DFT results

Crystal  Space group  Theory  Remark  Theoretical bandgap [eV]  experiment
tetragonal BaBe$_2$N$_2$  I4/mcm, #140  HSE06  -  2.3  -
InAl7As8  F-43m  HSE06  -  2.1  -
tetragonal Rb$_2$AlF$_5$  P4/mmm, #123  G0W0 with spin-orbit coupling  -  11.0  -
trigonal Ba$_3$SrNb$_2$O$_9$  P-3m1, #164  DD-r²SCANH with spin-orbit coupling  -  5.4  -
orthorhombic TlDy$_3$Te$_2$  Immm, #71  r2SCAN  4f levels left out  0.0  -
orthorhombic Sn$_3$Se$_4$  Pbam, #55  HSE06  -  0.1  -
tetragonal CdInAlSe$_4$  I-4, #82  r²SCANh  -  2.5  -
orthorhombic CsCeSiSe$_4$  P2$_1$2$_1$2$_1$, #19  HSE06  -  3.1  -
wurtz-stannite Ag$_2$CdGeS$_4$  -  HSE06  -  1.8  Ag2CdGeS4 (orthorhombic, Pna2_1, Pna21): band gap = 2.32 eV
rhombohedral HgGa$_4$As$_4$S  R3m, #160  HSE06  -  1.1  -
orthorhombic Ce$_4$N$_3$F  Cmmm, #65  r2SCAN  -  0.0  -
trigonal SrZn$_2$As$_2$  P-3m1, #164  HSE06  -  1.1  -
monoclinic HgRuO$_4$  P2/c, #13  HSE06  -  1.1  -
cubic K$_5$(CN$_2$)$_3$  Im-3m, #229  r2SCAN  -  0.0  -
tetragonal La$_4$Te$_7$  P-42m, #111  HSE06  -  0.0  -
rhombohedral Bi$_2$GeTe$_4$  R-3m, #166  HSE06  -  1.0  optical gap = 0.23 eV (298 K)
Heusler Ru$_2$NbAl  -  r2SCAN  -  0.0  -
AgCu2SbS4  Pmn21  HSE06  -  0.7  -
trigonal Ba$_2$MgH$_6$  P-3m1, #164  HSE06  -  3.9  -
monoclinic Mg$_2$ZnTe$_3$  Cc, #9  G0W0 with spin-orbit coupling  -  3.2  -
rhombohedral Al$_2$CS  R-3m, #166  HSE06  -  2.3  -
orthorhombic Mg$_2$GeSiN$_4$  Pmn2$_1$, #31  HSE06  -  4.0  -
orthorhombic ZrMo$_2$O$_8$  -  HSE06  -  4.6  -
Rb2PdF6  P63mc  HSE06  -  4.7  -